DFT results

## SrTcO3 [C2/m], (100) surface, 18.2 Å film
SOGGA results
electron affinity: 3.02 eV

## (11-20)-oriented K2PdNiH6 surface [P-3m1], 5.6 Å thick film
GGA-PBEsol results
electron affinity: 1.92 eV

## (100)-oriented Ba2CdB2O6 surface [C2/m], 8.5 Å thick film
mBEEF results
electron affinity: 1.37 eV

## ScAg2InO4 [P-3m1], (10-10) surface, 5.6 Å film
HSE12s results
electron affinity: 3.88 eV

## HfPt3Se8, sheet
SOGGA results
electron affinity: 4.53 eV

## ordered GaSe0.5S0.5, As_S in a sheet, 1 in every 8 substituted
HSE06 results
remark: doubtful
electron affinity: 5.21 eV

## Li5NBr2 [Immm], (010) surface, 6.0 Å film
HISS results
electron affinity: 1.83 eV

## (11-20)-oriented LuTlPo2 surface [R-3m], 6.6 Å thick film
WC results
electron affinity: 3.67 eV

## (11-20)-oriented RbScTe2 surface [R-3m], 6.4 Å thick film
r2SCAN+D3(BJ)-ATM results
electron affinity: 3.14 eV

## ZnBr2, sheet
HSE06 results
electron affinity: 2.99 eV

## ordered GeS0.25Se0.5Te0.25, sheet
SG4 results
electron affinity: 3.32 eV

## Sn2Te5 [C2/m], (010) surface, 8.6 Å film
BEEF-vdW results
electron affinity: 4.25 eV